First-principles data

Q: What does DFT-PBE give for CdMnTe$_{2}$ in Pmn2$_{1}$ (remark: not the ground state)?
A: The volume per atom is 34 Å^3/atom.